## tetragonal Fr₂CuCl₅ (space group P4/mmm)
r²SCAN results
density of states within about 0.2 eV of the Fermi level: 0.363 states/eV per atom
spin polarisation near the Fermi level: 61.42 %

## rhombohedral Co₄Al₃Si (space group R3), shear strain of +3.6% between the [11̄00] and [0001] directions
HSE06 results
density of states within about 0.2 eV of the Fermi level: 0.414 states/eV per atom
energy relative to the unstrained cell: 4.967 meV/atom
shear stress: 4.029 GPa

## tetragonal Pd₅SnPb (space group P4/mmm)
optB88-vdW results
density of states within about 0.2 eV of the Fermi level: 0.256 states/eV per atom

## CoPd2PtTe6 (space group R-3)
GGA-PBEsol results
density of states within about 0.2 eV of the Fermi level: 0.480 states/eV per atom

## cubic NaWF₆ (space group Fm3̄m)
GGA-PBEsol results
remark: doubtful: the average over energy may be far from the value at the Fermi level itself, and can even change the other way
density of states within about 0.2 eV of the Fermi level: 1.854 states/eV per atom

## Ir2Co3PtAl2 (space group Pmmm), +1% biaxial strain in the (001) plane
HSE06 results
density of states within about 0.2 eV of the Fermi level: 0.253 states/eV per atom
spin polarisation near the Fermi level: -27.51 %
largest spin moment on one atom: 2.145 μB

## cubic NaCrF₆ (space group Fm3̄m)
r²SCAN results
remark: doubtful: the average over energy may be far from the value at the Fermi level itself, and can even change the other way
density of states within about 0.2 eV of the Fermi level: 0.958 states/eV per atom

## rhombohedral Cu₂MoCl₆ (space group R3̄)
rev-vdW-DF2 results
density of states within about 0.2 eV of the Fermi level: 0.486 states/eV per atom
spin polarisation near the Fermi level: 99.99 %
largest spin moment on one atom: 1.749 μB

## tetragonal FeTa₂Ga₂ (space group P4/mbm)
optB88-vdW results
density of states within about 0.2 eV of the Fermi level: 0.550 states/eV per atom
spin polarisation near the Fermi level: 21.79 %
largest spin moment on one atom: 1.965 μB

## rhombohedral Ga₃AlNAs₃ (space group R3m)
LAK results
density of states within about 0.2 eV of the Fermi level: 0.062 states/eV per atom

## rhombohedral PdCuSn₆ (space group R3̄)
r²SCAN results
density of states within about 0.2 eV of the Fermi level: 0.389 states/eV per atom

## C49 zirconium disilicide
LDA results
density of states within about 0.2 eV of the Fermi level: 0.223 states/eV per atom

## V2ZrTiSi4 (space group Pm)
GGA-PBEsol results
density of states within about 0.2 eV of the Fermi level: 0.670 states/eV per atom

## NiAs-type ScTe (space group P63/mmc), -2.4% uniaxial strain along [11-20]
r²SCAN results
density of states within about 0.2 eV of the Fermi level: 0.767 states/eV per atom
mean Fermi velocity: 3.131 10⁵ m/s
uniaxial stress, positive in tension: -1.742 GPa

## trigonal VSn₂SSe₅ (space group P3m1)
SCAN+rVV10 results
density of states within about 0.2 eV of the Fermi level: 0.298 states/eV per atom
spin polarisation near the Fermi level: 80.34 %
largest spin moment on one atom: 1.661 μB

## orthorhombic Fe₂NiSn₃ (space group Cmmm)
BEEF-vdW results
density of states within about 0.2 eV of the Fermi level: 0.687 states/eV per atom
spin polarisation near the Fermi level: -12.20 %
largest spin moment on one atom: 1.777 μB

## HfTiBr6 (space group P-31m), +3% biaxial strain in the (11-20) plane
r2SCAN+D3(BJ) results
remark: doubtful: the run may have ended in a false, metastable or unconverged electronic or spin state
density of states within about 0.2 eV of the Fermi level: 0.715 states/eV per atom
spin polarisation near the Fermi level: 79.44 %
largest spin moment on one atom: 1.018 μB
energy relative to the unstrained cell: 5.421 meV/atom
mean in-plane stress, positive in tension: 0.803 GPa

## tetragonal Au₂CuZrTe₄ (space group I4̄2m)
optB88-vdW results
density of states within about 0.2 eV of the Fermi level: 0.811 states/eV per atom

## Fe2Pt5Zn (space group I4/mmm)
r²SCAN results
density of states within about 0.2 eV of the Fermi level: 0.610 states/eV per atom
spin polarisation near the Fermi level: -28.28 %
largest spin moment on one atom: 3.326 μB

## Zr2WTe6 (space group C2/m)
HSE06 results
density of states within about 0.2 eV of the Fermi level: 0.487 states/eV per atom

## tetragonal Hf₃C₂ (space group P4/mbm)
LAK results
remark: doubtful
density of states within about 0.2 eV of the Fermi level: 0.568 states/eV per atom

## Co4Pt5In (space group P4/mmm)
r²SCAN results
density of states within about 0.2 eV of the Fermi level: 0.744 states/eV per atom
spin polarisation near the Fermi level: -61.41 %
largest spin moment on one atom: 2.198 μB

## tetragonal CrP (chromium phosphide) (space group I4₁md), in the VP lattice
WC results
density of states within about 0.2 eV of the Fermi level: 0.838 states/eV per atom
mean Fermi velocity: 2.211 10⁵ m/s
largest spin moment on one atom: 0.607 μB

## tetragonal ThCr₂Ge₂ (space group I4/mmm), at p = 7.5 GPa
optB86b-vdW results
density of states within about 0.2 eV of the Fermi level: 0.808 states/eV per atom
largest spin moment on one atom: 2.211 μB

## Au2InSn (space group Pmmn), started as Pmmn
LDA results
density of states within about 0.2 eV of the Fermi level: 0.328 states/eV per atom

## tetragonal Pd₂CuSn (space group P4/mmm)
HSE06 results
density of states within about 0.2 eV of the Fermi level: 0.361 states/eV per atom
mean Fermi velocity: 7.137 10⁵ m/s
shear modulus (Hill average): 45.81 GPa
Young's modulus (Hill average): 124.6 GPa
elastic constant C11: 188.9 GPa
elastic constant C12: 111.7 GPa

## orthorhombic Sr₂Si₃ (space group Cmcm), ε_biax = -2.4% in the (001) plane
r²SCAN results
remark: doubtful
density of states within about 0.2 eV of the Fermi level: 0.482 states/eV per atom

## monoclinic CoCr₂Se₄ (space group C2/m), ε_biax = -1.5% in the (001) plane
OFR2 results
density of states within about 0.2 eV of the Fermi level: 0.289 states/eV per atom
spin polarisation near the Fermi level: 95.08 %
largest spin moment on one atom: 2.999 μB

## monoclinic AlNi (space group C2/m), ε_biax = +3% in the (001) plane
HSE06 results
density of states within about 0.2 eV of the Fermi level: 0.305 states/eV per atom

## tetragonal Y₂Zn₂Tl (space group P4/mbm)
HSEsol results
remark: doubtful
density of states within about 0.2 eV of the Fermi level: 0.483 states/eV per atom

## NiZn2Cu4 (space group R3m)
GGA-PBEsol results
density of states within about 0.2 eV of the Fermi level: 0.437 states/eV per atom

## monoclinic Hf₄Pt₃Au (space group Pm)
HISS results
density of states within about 0.2 eV of the Fermi level: 0.293 states/eV per atom